Computed values

PET-OMAD-S+D3(BJ) (machine-learned potential) gives Sc5AlN6 (space group C2/m) a formation energy of -2.06 eV per atom. DFT-LDA predicts that Zn2Cd2Te3Se (space group No. 160) has a formation energy of -0.31 eV per atom. PET-OMAD-S (machine-learned potential) predicts that w-BN (space group P63mc) has a formation energy of -1.37 eV per atom. Experimentally, it has a formation enthalpy of -262 kJ/mol (w-BN (wurtzitic), 298 K, derived from measured w-BN to h-BN transformation enthalpy, differential scanning calorimetry). DFT-LDA predicts that Li4H8O4IBr2Cl (space group No. 6) (remark: doubtful: it includes the strain energy of another functional's geometry) has a formation energy of -1.51 eV per atom. GGA-PBE gives Y3LiS3Se2 (space group No. 189) a formation energy of -1.54 eV per atom. MACE-MPA-0 (machine-learned potential) gives MoWB2 (space group No. 119) a formation energy of -0.45 eV per atom. GGA-PBEsol predicts that SnIn5 (space group No. 12) has a formation energy of 0.00 eV per atom. PBE+D3(BJ) gives α-NaS (space group P-62m) (remark: doubtful: it includes the strain energy of another functional's geometry) a formation energy of -0.96 eV per atom. When it is measured, the formation enthalpy is -1.03 eV/atom (298 K).